DFT results

compound	functional	log base 10 of the area-specific contact resistance in Ω cm²
amorphous Ti0.50Si0.50 contact on Si (sample 8) with B in place of the Si atom at site 9 in the film (adjacent to 6 Ti and 2 Si)	a tunnelling model on r2SCAN (VASP, relaxed)	-9.00
a-Ti0.50Si0.50/Si (wide contact sample 3, dopant: Al_Si, plane 5, site 3, NN: 4 Si)	a tunnelling model on r2SCAN (VASP, unrelaxed)	-9.08
Ga for Si in plane 1 (site 2, with 1 Ti, 1 Ge and 3 Si as neighbours) at a contact of amorphous Ti0.50(Si,Ge)0.50 on Si0.5Ge0.5, wide sample 9	a tunnelling model on r2SCAN (VASP, relaxed)	-9.17
amorphous Ti0.50Si0.50 contact on Si (sample 1) with As in place of the Si atom at site 8 in the film (adjacent to 7 Ti and 1 Si)	a tunnelling model on r2SCAN (VASP, relaxed, force limit: 0.01)	-9.34